{"compound": "BaNi₃O₄", "space_group": "Cmmm, No. 65", "method": "hybrid DFT (HSE06)", "max. atomic spin moment ms [Bohr magnetons]": 1.616}
{"compound": "Al₅P₂AsSb₂", "space_group": "I4̄m2, No. 119", "method": "DFT (PBEsol)", "arithmetic mean of the Voigt and Reuss shear moduli [GPa]": 35.92, "aggregate Young's modulus Y (VRH) [GPa]": 91.74, "single-crystal elastic constant C11 [GPa]": 125.2, "single-crystal elastic constant C12 [GPa]": 30.14, "single-crystal elastic constant C13 [GPa]": 52.06}
{"compound": "Ti2CuAg3", "space_group": "P-6m2", "system": "-1.5% biaxial strain in the (11-20) plane", "method": "DFT (r2SCAN)", "remark": "without LO-TO splitting", "highest phonon wavenumber at q = 0 (without LO–TO splitting) [1/cm]": 241}
{"compound": "ZnTlAlS4", "space_group": "I-4", "method": "DFT (PBEsol)", "calculated energy band gap [eV]": 1.29}
{"compound": "InGa₂Al₂P₅", "space_group": "Imm2, No. 44", "system": "at the lattice parameters of InGa₂Al₂As₅", "method": "DFT (LDA)", "calculated direct band gap [eV]": 1.176}
{"compound": "Sr₂ZrPbO₆", "space_group": "P2₁/c, No. 14", "method": "rSCAN", "remark": "doubtful: it includes the strain energy of another functional's geometry", "enthalpy of formation [eV/atom]": -2.82}
{"compound": "ScWN3", "space_group": "P21/m", "method": "PET-OMAD-S (machine-learned potential)", "bulk modulus [GPa]": 94}
{"compound": "AgAl7", "space_group": "Cmmm", "system": "on the lattice of CuAl7", "method": "HISS", "calculated energy band gap [eV]": 0.00}
{"compound": "TiV₃O₆", "space_group": "R3, No. 146", "method": "DFT (PBEsol)", "remark": "doubtful", "enthalpy of formation [eV/atom]": -2.52}
{"compound": "MoSi2-type Ti₂Pd", "space_group": "I4/mmm, No. 139", "system": "biaxially strained by -4.5% in the (100) plane, cell otherwise fixed", "method": "DFT (PBEsol)", "density of states within about 0.2 eV of the Fermi energy [states/eV per atom]": 0.657, "Fermi velocity averaged over the Fermi surface [10⁵ m/s]": 3.991, "energy relative to the unstrained structure [meV per atom]": 75.81, "⟨σ∥⟩ (tension positive) [GPa]": -18.94}
{"compound": "Zn₂SnTe₂Se₂", "space_group": "P2, No. 3", "method": "DFT (r2SCAN)", "average volume per atom [A^3/atom]": 29.0}
{"compound": "magnesium hexafluorostannate (MgSnF₆)", "space_group": "Fm3̄m, No. 225", "system": "at 4 gigapascals", "method": "optB88-vdW", "average volume per atom [A^3/atom]": 15.2}